Calculated properties

Zn2 cluster adsorbed on monolayer WSe$_2$, most stable isomer not lying flat on the surface / r2SCAN+rVV10 / d$_{min}$(Zn-Zn) in the cluster 2.89 angstrom / shortest bond length to surface Se 3.33 angstrom / net Bader charge of the cluster 0.10 e / cluster net spin magnetic moment from Hirshfeld analysis 0.0 μ_B / E$_{adh}$, frozen free-cluster reference (positive = bound) 0.23 eV
α-Al$_2$O$_3$(0001)-supported Zn_5 cluster (bare support), lowest in energy among the flat-lying isomers / r2SCAN+rVV10 (remark: the flat form isn't level) / d$_{min}$(Zn-Zn) in the cluster 2.48 angstrom / shortest bond length to surface O 2.09 angstrom / net Bader charge of the cluster 0.24 e / cluster net spin magnetic moment from Hirshfeld analysis 0.0 μ_B / E$_{adh}$, frozen free-cluster reference (positive = bound) 3.96 eV